DFT results

We ran PET-OMat-S (machine-learned potential) on the (110) surface of CoCuAl [F-43m] (5.8 Å film) and found that its surface energy is 1.32 J/m2. We ran GGA-PBE on the (100) face of MoWSi4 [C2/m] (film thickness 3.9 Å) and found that its surface energy is 2.33 J/m2. We ran r²SCAN on the (100) face of NbTiGeSi3 [C2] (film thickness 8.4 Å) (remark: doubtful: it includes the strain energy of another functional's geometry) and found that its surface energy is 1.88 J/m2. When the (100) face of Cr2WNbN2 [P4/nmm] (film thickness 7.5 Å) is calculated with SevenNet-l3i5 (machine-learned potential), the surface energy is 2.52 J/m2. When the (100) face of FeLaSi [P4/nmm] (film thickness 6.1 Å) is calculated with r²SCAN (remark: doubtful), the surface energy is 1.40 J/m2. When the (110) surface of HfVO4 [I41md] (7.1 Å film) is calculated with MACE-MPA-0 (machine-learned potential), the surface energy is 0.78 J/m2. We ran GGA-PBEsol on the (11-20) face of aluminum diboride [P6/mmm] (film thickness 7.5 Å) and found that its surface energy is 2.34 J/m2. We ran SevenNet-l3i5 (machine-learned potential) on the (100) face of titanium orthosilicate [Pmn21] (film thickness 7.1 Å) and found that its surface energy is 1.59 J/m2. We ran PET-OMAD-S (machine-learned potential) on the (101) face of bismuth oxyselenide [I4/mmm] (film thickness 3.7 Å) and found that its surface energy is 0.43 J/m2. When the (10-10) face of Re2C [P63/mmc] (film thickness 9.9 Å) is calculated with GGA-PBEsol (remark: doubtful: it includes the strain energy of another functional's geometry), the surface energy is 4.17 J/m2. We ran r²SCAN on the (11-20) face of GaInScN3 [P3m1] (film thickness 7.9 Å) (remark: doubtful: it includes the strain energy of another functional's geometry) and found that its surface energy is 2.16 J/m2. When the (110) face of CdMgTe2 [I-42d] (film thickness 4.6 Å) is calculated with optB88-vdW (remark: doubtful: it includes the strain energy of another functional's geometry), the surface energy is 0.37 J/m2. We ran PBEsol+D3(BJ) on the (010) surface of Cu2GeSe3 [Cc] (17.9 Å film) (remark: doubtful: it includes the strain energy of another functional's geometry) and found that its surface energy is 0.76 J/m2. We ran GGA-PBE on the (10-10) surface of wurtzite CdSe [P63mc] (3.8 Å film) and found that its surface energy is 0.20 J/m2. When the (10-10) surface of Sc2Al [P63/mmc] (8.4 Å film) is calculated with MACE-MPA-0 (machine-learned potential), the surface energy is 1.40 J/m2. We ran GGA-PBE on the (11-20) face of AgPt [P-6m2] (film thickness 7.0 Å) and found that its surface energy is 1.34 J/m2.